Compound & Space group & System & Method & Remark & log10 of the nitrogen solubility (atoms per host atom) at 100 °C & log10 of the nitrogen solubility (atoms per host atom) at 400 °C & log10 of the nitrogen solubility (atoms per host atom) at 800 °C \\
\hline
titanium diboride (TiB$_{2}$) & P6/mmm, No. 191 & N interstitial (N$_\text{i}$), NH$_{3}$ and H$_{2}$ partial pressures of 1 bar each, compound formation neglected & PBEsol on rescaled r2SCAN geometries & not checked against measurements & -70.2 & -38.4 & -23.3 \\
osmium (Os) & P6$_{3}$/mmc, No. 194 & bound vacancy–nitrogen pair, equilibrium vacancies, 1 bar NH$_{3}$ + 1 bar H$_{2}$, compound formation excluded & r2SCAN+rVV10 on rescaled r2SCAN geometries & not checked against measurements & -67.2 & -36.5 & -22.1 \\